## reactant-side complex on the gas-phase abstraction pathway from MoBr4 + H to MoBr3 + HBr, S = 3/2
r2SCAN-D4//ωB97X-D3(BJ) results
remark: not checked against measurements
H(298 K) − ΣH(free reactants, 298 K): -40.4 kJ mol⁻¹

## aqueous conversion of [Ru(NH2OH)3(H2O)3]³⁺ (octahedral, doublet, ligand bound by 2 O on N and 1 amine N, protonated at O on N and amine N ×2) to [Ru(NH2OH)3(H2O)3]³⁺ (octahedral, doublet, ligand bound by 1 O on N and 2 amine N, protonated at O on N ×2 and amine N), ligand, in any protonation state: hydroxylamine
LC-ωPBE-D3(BJ)/SMD//B3LYP-D4 with no outer waters results
remark: not checked against measurements
standard free energy change ΔG° at 25 °C: -10.7 kJ mol⁻¹

## gaseous Te(SiMe3)F, name: fluoro(trimethylsilyl)tellurium
r2SCAN-D4//ωB97X-D3(BJ) results
remark: not checked against measurements
vertical ionization potential: 8.07 eV
IP_ad: 7.86 eV
EA_v: 0.64 eV
EA_ad (rearranged anion structure): 2.00 eV
VDE of the anion after isomerisation: 3.25 eV

## 5-atom Ir cluster on β-Si3N4(10-10) with 4.5 NH2 and 4.5 NH per nm², most stable structure located, not reacted with the substrate
r2SCAN+rVV10 results
remark: this method missed its lab check; may include a change of the surface itself; rests on an intact structure that is metastable against reacting with the surface
energy per atom relative to the bulk metal: 2.92 eV
cohesive energy per atom of the adsorbed cluster, including its bonding to the surface, vs. free atoms (positive = bound): 4.66 eV
binding energy relative to separate adsorbed clusters of 3 and 2 atoms (positive if bound): 3.91 eV

## bare Ru(0001), reaction Ru(tmm)(CO)3 → Ru(tmm)(CO)2* + CO* (Ru(tmm)(CO)3 = tricarbonyl(trimethylenemethane)ruthenium) at a full inhibitor layer of butanal (bound by butanal → C4H7O* + ½ H2; 3.8 per nm²), 1.57 nm² cell, gas at 10 Pa
transition-state theory on r2SCAN+rVV10 results
remark: not checked against measurements; from a constrained structure, not a true saddle; the inhibitors move aside, over an unknown barrier; the top may be a constrained point on the way into the layer; with estimated vibrations
log10(A / s⁻¹) for the reaction from the adsorbed state at 250 °C: 12.5
log10 of the forward rate constant from the adsorbed state (s⁻¹) at 250 °C: -7.0

## bixbyite In2O3, nearest-neighbor F_O–N_O pair, charge +1, spin 1/2, about C1 symmetry, nucleus: In with 5 O at 2.09 to 2.21 Å and 1 N at 2.54 Å, 2.54 Å from the atom with the most spin
HSE06 hybrid DFT results
N↑ − N↓ in the atom's Voronoi cell: 0.015 electrons
atomic s spin population ρs (PAW sphere): -0.007 electrons
PAW-sphere p spin population of the atom: 0.002 electrons
d-orbital spin population in the atom's PAW sphere: 0.012 electrons

## the gas-phase dissociative electron attachment e⁻ + CH3CCl3 → CH3CCl2⁻ + Cl, parent molecule: 1,1,1-trichloroethane
CCSD(T)//ωB97X-D3(BJ) results
remark: not checked against measurements
0 K thermochemical threshold energy: 1.83 eV

## subsurface interstitial Cl under the Si-terminated C54-TiSi2(111) surface, axes a < b < c, 1.5 Cl atoms/nm², most stable site 2.15 to 4.3 Å deep
rev-vdW-DF2 results
remark: this method missed its lab check on pure metals; the clean surface is partly reconstructed; metastable, as a structure with a displaced host atom lies over 1 eV lower
absorption energy E_abs of Cl referenced to HCl(g) − 1/2 H2(g) (negative when exothermic): 3.77 eV
energy referenced to chlorine adsorbed on the surface: 4.81 eV

## GaSb (F-43m), perfect screw dislocation, Burgers vector 1/2⟨110⟩, line along ⟨110⟩, core structure: glide set, reconstructed with a double period, dipole array with cores 21 Å apart
dielectric-dependent r2SCAN hybrid on r2SCAN geometries results
remark: the same calculation in HSE06 missed its lab check
energy of the highest occupied state above the bulk valence band maximum, for a bulk band gap of 0.7 eV: 0.12 eV
lowest unoccupied level relative to the bulk VBM (bulk band gap 0.7 eV): 0.54 eV

## hydrogen-terminated 4H-SiC(11-20) surface, reaction SiH3(g) + H* → SiH4(g) (abstraction by a radical) at a surface Si atom, A = 1.07 nm² per surface cell
ωB97M-V//r2SCAN+rVV10 results
remark: r2SCAN+rVV10 missed its lab check on barriers; a barrierless path may exist
activation energy from the adsorbed state: 0.34 eV
ΔETS with reactants at infinite separation as reference: 0.14 eV
activation energy of the reverse reaction starting from the adsorbed products: 0.38 eV
energetic span δE, max(Ej − Ei) with state j after state i, desorption included: 0.34 eV

## In,Ta-codoped polar orthorhombic ZrO2 (Pca2₁) with 6.25% In and 6.25% Ta on the cation sites, zero stress, single Zr28In2Ta2O64 SQS, single domain, axis 1 ∥ long axis, axis 3 ∥ P (fluorite reference)
r2SCAN+rVV10 results
frozen-ion piezoelectric constant e33: 0.65 C/m²
internal-strain contribution to the piezoelectric constant e33: -2.34 C/m²
C33 (clamped-ion): 423 GPa

## orthorhombic (Pca2_1) Hf0.5Zr0.5O2(001) ferroelectric capacitor with Mo(110) electrodes at zero bias, 8 cation layers, chemically ordered alloy, body-centered cubic Mo strained into lattice match with the film, sharp-interface monodomain model, P relative to Fm-3m fluorite, top-interface N excess of 1/2 per terminating cation, polarized from top to bottom
LDA on r2SCAN+rVV10 geometries results
remark: not checked against measurements
change in the top electron barrier on going from the stoichiometric to the off-stoichiometric interface: -0.11 eV

## amorphous In-Ga-Zn-O (In:Ga:Zn = 5:1:6), O atom (bonded to 1 In and 3 Zn at 1.92 to 2.12 Å), quenched, defect-free, sample ID 3
r2SCAN meta-GGA results
remark: such values missed their lab check; a learned potential made the glass
C_Q(¹⁷O): -2.50 MHz
quadrupole asymmetry parameter η: 0.85

## gaseous MoO2Cl, name: chlorodioxomolybdenum
ωB97M-V//ωB97X-D3(BJ) results
remark: not checked against measurements
vertical ionization potential: 9.73 eV
IP_ad: 9.43 eV
EA_v: 2.24 eV

## amorphous InGaZnO4 (a-InGaZnO4), O atom (bonded to 1 In, 1 Ga and 2 Zn; 3.57 Å from the defect) at interstitial H (charge -1; as H on metal; nearest metals Zn at 1.7 Å, Zn at 1.7 Å, Ga at 2.8 Å, Zn at 3.4 Å and Ga at 3.5 Å)
LAK on r2SCAN geometries results
remark: such values missed their lab check; a learned potential made the glass; usually not the lowest form at this charge; includes a lasting rearrangement of the glass
C_Q(¹⁷O): 2.83 MHz

## zb-GaN supercell with Be substituted at 18.8% of the cation positions and 6.25% of the N positions emptied to compensate, stress-free, Ga39Be9N45 SQS supercell, one configuration
DFT (PBEsol) results
remark: not checked against measurements
lattice constant a: 4.436 Å

## polar dissociation of an isolated Os(OH)4 molecule to Os(OH)3⁺ and OH⁻ by electron impact
ωB97M-V//ωB97X-D3(BJ) results
remark: not checked against measurements; a ground state's spin is unsure
0 K thermochemical threshold energy: 9.27 eV

## substitutional N at the O site in a-InGaZnO with In:Ga:Zn = 1:1:4, O site, bond lengths before defect formation: 1.83 Å to Ga, 1.98 Å to Zn, 2.05 Å to In, εF at CBM, vs. ½N2 and ½O2
HISS results
remark: a learned potential made the glass; not checked against measurements, and a related check on crystals missed; a single hole may be bound too weakly; one site in one model
E_form, charge state 0: 4.87 eV

## formation of the CO⁺/RuH⁻ ion pair in electron collisions with free RuH(CO) molecules
PBE0-D3(BJ)//ωB97X-D3(BJ) results
remark: not checked against measurements
0 K thermochemical threshold energy: 15.64 eV

## CHCCHCHCCH_ads on tungsten (110)
optB88-vdW//rev-vdW-DF2 results
remark: the same calculation in rev-vdW-DF2 missed its lab check on binding energies
harmonic ΔG_ads at 200 °C, 10 Pa: -6.64 eV
harmonic ΔG_ads at 300 °C, 10 Pa: -6.30 eV
harmonic ΔG_ads at 400 °C, 10 Pa: -5.96 eV

## Si(100)-(2×1) surface with every surface dimer terminated by one F per atom, etch step (*Ge)2(*GeF)SiF + HF(g) → (*Ge)2SiF2 + *GeHF (HF breaking the Si-Ge dimer bond; Ge in place of three of the site's Si neighbours), surface area of 1.18 nm² per cell
r2SCAN+rVV10 results
remark: not checked against measurements
energy of adsorption before the reaction step (negative if bound): -0.49 eV
energy of the product relative to the separated reactants: -1.69 eV

## Al(NMe2)3 adsorbed on bare Cu(111), undissociated, 0.67 molecules/nm²
vdW-DF2 results
remark: the same calculation in r2SCAN+rVV10 missed its lab check; counts from the monomer, though the vapour can be largely dimers
energy of adsorption, negative when adsorption is favorable: -0.76 eV

## LuNiGe (Pnma, no. 62), DFT-r2SCAN optimised structure, b0 < a0 < c0
PBEsol + Boltzmann transport with a constant relaxation time results
remark: the same calculation in r2SCAN missed its lab check on Hall coefficients for a constant mean free path; so anisotropic that a polycrystal's value can lie far from the mean
low-field Hall coefficient R0 for H ∥ a at T = 295 K: 5.87 ×10⁻¹⁰ m³/C
ordinary low-field Hall coefficient RH for B ∥ b at 295 K (negative for electrons): 0.578 ×10⁻¹⁰ m³/C
ordinary part of the weak-field Hall coefficient at 295 K for H//c (RH < 0 if electron-like): 2.80 ×10⁻¹⁰ m³/C
direction-averaged ordinary low-field Hall coefficient RH at 295 K (negative for electrons): 3.08 ×10⁻¹⁰ m³/C

## gas-phase dissociation BCl2(OMe)⁺ → BCl(OMe) + Cl⁺
ωB97M-V//ωB97X-D3(BJ) results
remark: not checked against measurements
energy change on dissociation at 0 K: 7.27 eV